NaBa3Y3Si6O20 (space group Ama2) was studied in r²SCAN, where its distance to the next valence band equals 0.00 eV.
Within r²SCAN, tetragonal Nb2MoAl (space group P4/mmm) is found to have an elastic constant (C11) of 257 GPa, an elastic constant (C12) of 147 GPa, an elastic constant (C13) of 143 GPa, an elastic constant (C33) of 257 GPa, an elastic constant (C44) of 87.2 GPa and an elastic constant (C66) of 92.2 GPa.